A15 AuNb3, lithium replacing niobium, 1 in every 24 substituted; r2SCAN+SOC; density of states within about 0.4 eV of the Fermi level: 1.010 states/eV per atom